Calculated properties

r²SCAN run on AgGe63 [P-43m] finished: volume = 22.9 Å³ per atom